Simulation summary

## SrLa2MgRh (space group P4/mmm)
r²SCAN results
Vzz(Sr): -1.13 ×10²¹ V/m²
(Vxx − Vyy)/Vzz at the Sr site: 0.00
modulus of the strontium nuclear quadrupole coupling e²Qq/h: 8.31 MHz
highest Sr NQR frequency: 1.38 MHz
Vzz(La): -5.59 ×10²¹ V/m²
(Vxx − Vyy)/Vzz at the La site: 0.53

## ScTi2 (space group Pmmn)
r²SCAN results
Vzz(Sc): 2.64 ×10²¹ V/m²
(Vxx − Vyy)/Vzz at the Sc site: 0.72
modulus of the scandium nuclear quadrupole coupling e²Qq/h: 14.0 MHz
highest Sc NQR frequency: 2.84 MHz

## LaPt4ZnAl2 (space group R-3m)
r²SCAN results
Vzz(La): -8.66 ×10²¹ V/m²
(Vxx − Vyy)/Vzz at the La site: 0.00
modulus of the lanthanum nuclear quadrupole coupling e²Qq/h: 43.1 MHz
highest La NQR frequency: 9.24 MHz
Vzz(Zn): 0.32 ×10²¹ V/m²
(Vxx − Vyy)/Vzz at the Zn site: 0.00

## La4AgC (space group C2/c, #15)
r²SCAN results
Vzz(Ag): -5.87 ×10²¹ V/m²
(Vxx − Vyy)/Vzz at the Ag site: 0.39
Vzz(C): -0.79 ×10²¹ V/m²
(Vxx − Vyy)/Vzz at the C site: 0.02

## Cu2AuGeSe4 (space group I-42m, #121)
r²SCAN results
Vzz(Cu): -0.88 ×10²¹ V/m²
(Vxx − Vyy)/Vzz at the Cu site: 0.00
modulus of the copper nuclear quadrupole coupling e²Qq/h: 4.66 MHz
highest Cu NQR frequency: 2.33 MHz
Vzz(Ge): -0.81 ×10²¹ V/m²
(Vxx − Vyy)/Vzz at the Ge site: 0.00

## Ce2CuS4 (space group P2_1/m, #11)
r²SCAN results
Vzz(Cu): 3.68 ×10²¹ V/m²
(Vxx − Vyy)/Vzz at the Cu site: 0.85
modulus of the copper nuclear quadrupole coupling e²Qq/h: 19.6 MHz
highest Cu NQR frequency: 10.9 MHz

## Cu3PO4 (space group I-42m, #121)
r²SCAN results
Vzz(P): -0.06 ×10²¹ V/m²
(Vxx − Vyy)/Vzz at the P site: 0.00
Vzz(O): 8.54 ×10²¹ V/m²
(Vxx − Vyy)/Vzz at the O site: 0.05
modulus of the oxygen nuclear quadrupole coupling e²Qq/h: 5.29 MHz
highest O NQR frequency: 1.59 MHz

## WFeNi2 (space group I4/mmm, #139)
r²SCAN results
Vzz(W): 8.00 ×10²¹ V/m²
(Vxx − Vyy)/Vzz at the W site: 0.00
Vzz(Fe): 4.09 ×10²¹ V/m²
(Vxx − Vyy)/Vzz at the Fe site: 0.00
Vzz(Ni): -1.46 ×10²¹ V/m²
(Vxx − Vyy)/Vzz at the Ni site: 0.00